With r²SCAN, we obtain for CuW2Ta2 in I4/mmm, tetragonal a lowest optical phonon frequency at Γ (imaginary shown as negative) of 100.8 1/cm, a phonon contribution to the basal-plane electrical resistivity at room temperature of 32.22 micro-ohm cm, a c-axis resistivity due to electron-phonon scattering at room temperature of 48.95 micro-ohm cm, a λ_ep of 0.626 and a mean free path of electrons at room temperature of 4.781 nm. Calculations on NiCoZrHf in Amm2, orthorhombic (+2% isotropic strain within the (001) plane) with r²SCAN (remark: without LO-TO splitting) yield a highest-frequency Γ mode without LO–TO splitting of 213 1/cm. With PET-OMat-S (machine-learned potential), we obtain for Pb3SSeTe in P3m1, trigonal a compression modulus of 43 GPa. With PBEsol+SOC, we obtain for MnMg3O4 in Pm-3m, cubic a largest atomic spin magnetic moment of 4.249 μ_B and a maximum on-site orbital magnetic moment (absolute value) of 0.002 μ_B. Calculations on Al2GaBP4 in P3m1, trigonal with DD-r2SCANH yield a calculated E_gap of 1.59 eV. With r²SCAN, we obtain for TiBaN2 in P4/nmm, tetragonal (remark: doubtful) an effective mass of electrons of 0.31 m0. Calculations on Na6OTe2 in P-3m1 with DSH yield a calculated E_gap of 2.98 eV. Calculations on CuNi2Co in P4/mmm, tetragonal with WC yield a net magnetization of 0.70 μB/atom.